Hg2TcF5 (C2/m, #12) | r2SCAN+rVV10 | states at the Fermi level: 0.11 per eV per atom
YbRhIn4 (Pmma, #51) | r2SCAN | states at the Fermi level: 0.40 per eV per atom
La4AuAl3 (P4/mmm, #123) | r2SCAN | states at the Fermi level: 0.73 per eV per atom
CaMgPt2Ga4 (Amm2) | r2SCAN | states at the Fermi level: 0.32 per eV per atom
Ba2Zn5Ga3 (P-4m2, #115) | r2SCAN | states at the Fermi level: 0.54 per eV per atom
Ti5FeRh6 (Immm, #71) | r2SCAN | states at the Fermi level: 0.58 per eV per atom
Cr5Se6 (P-31c) | r2SCAN | states at the Fermi level: 0.37 per eV per atom
Co3Pd2Ga8 (Cmmm, #65) | r2SCAN | states at the Fermi level: 0.28 per eV per atom
Ba3Cu (P4/mmm, #123) | r2SCAN | states at the Fermi level: 0.71 per eV per atom
TaV2P (Cmcm, #63) | r2SCAN | states at the Fermi level: 0.49 per eV per atom
Y2MnIr2 (Immm, #71) | r2SCAN | states at the Fermi level: 0.64 per eV per atom
CaPd5Ga2 (Immm) | r2SCAN | states at the Fermi level: 0.27 per eV per atom